DFT results

Crystal & System & Functional & Remark & Result \\
\hline
clean W(110) surface & reaction [C5H7O2]* + Mo(NtBu)2(NMe2)2 → NMe2* + [C5H7O2]Mo(NtBu)2(NMe2)* (Mo(NtBu)2(NMe2)2 = bis(tert-butylimido)bis(dimethylamido)molybdenum) at a full inhibitor layer of acetylacetone (enol) (bound by Hacac → C5H7O2* + ½ H2; 2.7 per nm²), less one molecule per cell,, surface cell area 1.48 nm² & optB88-vdW//r2SCAN+rVV10 & not checked against measurements; from a constrained structure, not a true saddle & transition-state energy referenced to the reactants at infinite separation 1.53 eV; activation energy from the adsorbed state 1.87 eV \\
amorphous SiO2 with 4.1 OH per nm² & reaction O-H* + Hf(NEtMe)4 → O-Hf(NEtMe)3* + HNEtMe (Hf(NEtMe)4 = tetrakis(ethylmethylamido)hafnium) at a full inhibitor layer of acetic acid (bound by AcOH + OH* → C2H3O2* + H2O; 3.4 per nm²), less one molecule per cell,, 1.45 nm² cell & HSE06-D3(BJ)//r2SCAN+rVV10 & not checked against measurements; from a constrained structure, not a true saddle; one patch of a glass that a learned potential made; the slab has a lower form & transition-state energy referenced to the reactants at infinite separation -0.74 eV; activation energy from the adsorbed state 0.15 eV \\
a-Si$_{3}$N$_{4}$ with 4.3 NH$_{2}$/nm² and 4.3 NH/nm² & reaction Ru(tmm)(CO)3 → Ru(tmm)(CO)2* + CO (Ru(tmm)(CO)3 = tricarbonyl(trimethylenemethane)ruthenium) at a full inhibitor layer of 1,2,4-triazole (bound by triazole + NH2* → C2H2N3* + NH3; 3.4 per nm²), less one molecule per cell,, surface cell area 1.16 nm² & optB88-vdW//r2SCAN+rVV10 & not checked against measurements; its edge-sharing tetrahedra may be unusually reactive; one patch of a glass that a learned potential made; the slab has a lower form & transition-state energy referenced to the reactants at infinite separation 0.95 eV; activation energy from the adsorbed state 1.91 eV; shift of the transition-state energy by the inhibitor, inhibited less uninhibited surface, each at its best site 0.24 eV; E(adsorbed products) − E(separated reactants) 0.29 eV; reaction energy including product desorption, relative to the separated reactants 0.59 eV \\
clean Ru(0001) surface & reaction Ru(chd)(CO)3 → Ru(chd)(CO)3* (between the inhibitors; Ru(chd)(CO)3 = tricarbonyl(1,3-cyclohexadiene)ruthenium) at a full inhibitor layer of 3-hexyne (bound by hexyne → C6H9* + ½ H2; 3.2 per nm²), less one molecule per cell,, surface cell area 1.57 nm² & r2SCAN+rVV10 & not checked against measurements; the inhibitors move aside, over an unknown barrier; the top may be a constrained point on the way into the layer & transition-state energy referenced to the reactants at infinite separation -0.17 eV; activation energy from the adsorbed state 0.42 eV \\